Computed values

Crystal, Symmetry, System, Theory, Result
Co2CuAl3, C2/m, "-3.6% biaxial strain in the (001) plane, other dimensions held", PET-OMat-S (machine-learned potential), energy relative to the unstrained structure 34.24 meV per atom; mean in-plane stress σ∥ (positive = tensile) -13.25 GPa
rhombohedral ordered CdS0.2Te0.8, "R3m, no. 160", under uniaxial strain of +0.8% in the [11-20] direction, DFT-PBEsol, energy relative to the unstrained structure 0.209 meV per atom; tension-positive uniaxial stress 0.322 GPa
CuPt-ordered InGaAs2, R3m, +1.2% biaxial strain in the (0001) plane, DFT-PBEsol, energy relative to the unstrained structure 2.737 meV per atom; mean in-plane stress σ∥ (positive = tensile) 1.486 GPa
rhombohedral Li2TaNbO6, "R-3, no. 148", (0001)-plane biaxial strain: +2%, PET-MAD-S 1.6 (machine-learned potential), energy relative to the unstrained structure 6.010 meV per atom; mean in-plane stress σ∥ (positive = tensile) 4.511 GPa
trigonal Cd2Zn2S3Se, "P3m1, no. 156", (0001)-plane biaxial strain: +1.5%, Stillinger-Weber (force field), energy relative to the unstrained structure 4.444 meV per atom; mean in-plane stress σ∥ (positive = tensile) 2.039 GPa
monoclinic YScTa2O8, "P2, no. 3", under uniaxial strain of -1% in the [010] direction, MACE-MPA-0 (machine-learned potential), energy relative to the unstrained structure 0.455 meV per atom; tension-positive uniaxial stress -1.145 GPa
orthorhombic ordered Sn0.5Si0.5O2, "Pnc2, no. 30", sheared by +2.25% between the [001] and [010] axes, rigid-ion Morse (force field), energy relative to the unstrained structure 1.518 meV per atom; σ_shear 2.053 GPa
tetragonal Ba2SrTi3O9, "P4mm, no. 99", (100)-plane biaxial strain: -1.5%, MACE-MPA-0 (machine-learned potential), energy relative to the unstrained structure 3.988 meV per atom; mean in-plane stress σ∥ (positive = tensile) -3.454 GPa
orthorhombic ordered W0.5Mo0.5, "Cmme, no. 67", (001)-plane biaxial strain: +0.75%, EAM (force field), energy relative to the unstrained structure 2.750 meV per atom; mean in-plane stress σ∥ (positive = tensile) 3.670 GPa
4H-germanium, -, sheared by +1.8% between the [1-100] and [11-20] axes, GFN1-xTB (tight binding), energy relative to the unstrained structure 0.792 meV per atom; σ_shear 0.562 GPa
monoclinic SnGe2Si3N8, "Pm, no. 6", "(010) in-plane biaxial strain of +2.4%, no out-of-plane cell relaxation", DFT-PBE, energy relative to the unstrained structure 16.85 meV per atom; mean in-plane stress σ∥ (positive = tensile) 8.970 GPa
GaSBr, -, "two-dimensional crystal, biaxial in-plane strain ε = +1%", PET-MAD-S 1.6 (machine-learned potential), "energy relative to the unstrained structure 1.684 meV per atom; average in-plane stress σ2D (+ tensile, − compressive) 0.906 N/m"